Computed values

r2SCAN+rVV10 predicts that an unsupported 16-cation-layer (011) slab cleaved from ferroelectric o-ZrO2 (Pca21) (bare slab, polar direction along c, face labels follow the polarization of the bulk-truncated structure) (remark: not checked against measurements; the film left that phase as it relaxed, and what it became depends on the search) has an effective coordination number in cation layer 1 (counted from the polarization's positive face) of 5.6, an effective coordination number in cation layer 2 (counted from the polarization's positive face) of 6.5, an effective coordination number in cation layer 3 (counted from the polarization's positive face) of 6.2, an effective coordination number in cation layer 4 (counted from the polarization's positive face) of 6.4, an effective coordination number in cation layer 5 (counted from the polarization's positive face) of 6.2 and an effective coordination number in cation layer 6 (counted from the polarization's positive face) of 6.3. r2SCAN+rVV10 predicts that an unsupported 8-cation-layer (101) slab cleaved from ferroelectric o-HfO2 (Pca21) (polar c axis, 3 HCl adsorbed on each surface per 36 Å² cell, surfaces labeled by the as-cut polarization) (remark: not checked against measurements; the film left that phase as it relaxed, and what it became depends on the search) has an effective coordination number in cation layer 1 (counted from the polarization's positive face) of 6.3, an effective coordination number in cation layer 2 (counted from the polarization's positive face) of 6.0, an effective coordination number in cation layer 3 (counted from the polarization's positive face) of 5.8, an effective coordination number in cation layer 4 (counted from the polarization's positive face) of 5.9, an effective coordination number in cation layer 5 (counted from the polarization's positive face) of 5.9 and an effective coordination number in cation layer 6 (counted from the polarization's positive face) of 5.8. r2SCAN+rVV10 gives an unsupported 8-cation-layer (101) slab cleaved from ferroelectric o-Hf0.5Zr0.5O2 (Pca21) (1×2 slab, polar along c, layer-by-layer Hf/Zr ordering, each 74 Å² cell carrying 3 added F⁻ on its positive face and 3 F in place of O on its negative face) (remark: not checked against measurements) an effective coordination number in cation layer 1 (counted from the polarization's positive face) of 5.1, an effective coordination number in cation layer 2 (counted from the polarization's positive face) of 6.6, an effective coordination number in cation layer 3 (counted from the polarization's positive face) of 6.8, an effective coordination number in cation layer 4 (counted from the polarization's positive face) of 6.8, an effective coordination number in cation layer 5 (counted from the polarization's positive face) of 6.7 and an effective coordination number in cation layer 6 (counted from the polarization's positive face) of 6.6. r2SCAN+rVV10 predicts that a (10-10)-cut slab of B4 (wurtzite, P63mc) GaN with 7 cationic layers and vacuum on both sides (no adsorbates) (remark: not checked against measurements) has an effective coordination number in cation layer 1 (counted from the surface, mean of both faces) of 3.4, an effective coordination number in cation layer 2 (counted from the surface, mean of both faces) of 4.0, an effective coordination number in cation layer 3 (counted from the surface, mean of both faces) of 4.0 and an effective coordination number in cation layer 4 (counted from the surface, mean of both faces) of 4.0. r2SCAN+rVV10 predicts that a self-standing TiO2(100) film of 6 cationic layers derived from the bulk brookite structure (top and bottom surfaces each with 3 H2O added per 28 Å², Miller indices of the 9.2 × 5.4 × 5.1 Å cell) (remark: not checked against measurements) has an effective coordination number in cation layer 1 (counted from the surface, mean of both faces) of 5.4, an effective coordination number in cation layer 2 (counted from the surface, mean of both faces) of 5.9 and an effective coordination number in cation layer 3 (counted from the surface, mean of both faces) of 5.8. r2SCAN+rVV10 gives a free-standing (110) film of 8 cation layers cut from cubic (fluorite, Fm-3m) CeO2 (with 2 H2O taken up on each face per 42 Å² cell) (remark: not checked against measurements) an effective coordination number in cation layer 1 (counted from the surface, mean of both faces) of 6.5, an effective coordination number in cation layer 2 (counted from the surface, mean of both faces) of 7.9, an effective coordination number in cation layer 3 (counted from the surface, mean of both faces) of 8.0 and an effective coordination number in cation layer 4 (counted from the surface, mean of both faces) of 8.0. r2SCAN+rVV10 predicts that an isolated slab of 6 cation layers cut parallel to the (-201) plane of β-Ga2O3 (space group C2/m) (indexed on a 12.2 × 3.0 × 5.8 Å cell, 2×1 cell, with 2 × (O replaced by NH) on each face per 45 Å² cell) (remark: not checked against measurements) has an effective coordination number in cation layer 1 (counted from the surface, mean of both faces) of 4.6, an effective coordination number in cation layer 2 (counted from the surface, mean of both faces) of 4.8 and an effective coordination number in cation layer 3 (counted from the surface, mean of both faces) of 4.9.